Simulation summary

A surface O atom (bonded to Si, and to Hf of the adsorbate; 0.3 Å below the adsorbate-free surface's top heavy atom) beside the adsorbed product of the step O-H* + HfCl4 → O-HfCl3* + HCl on α-quartz SiO₂(0001) with a geminal silanol density of 9.7 nm⁻² (0.70 nm⁻² coverage) was studied in PBEsol ΔSCF on r2SCAN+rVV10 geometries (remark: its lab check passed, but had no case like this; the product may have lower forms), where its O 1s BE (vs. E_vac of the adsorbate-free surface, one-point calibration to experiment) equals 537.22 eV and its O 1s core-level shift with respect to the substrate line equals -0.76 eV.
Within RPBE ΔSCF on r2SCAN+rVV10 geometries, an O atom (in C3H5O; bonded to C, and to Si of the surface; accepting an H bond from O) of reacted EtCOOH (split into C3H5O (on Ni and Si) and OH (on Si)) on clean (010)-oriented NiSi surface (Pnma convention, b shorter than a and c) (0.89 nm⁻² coverage) (remark: its lab check passed, but had no case like this; the thin slab distorts; the surface is metastable, as it has a lower form; other products may be lower) is found to have an O 1s core-level binding energy relative to EF (calibrated against one experimental peak) of 531.38 eV.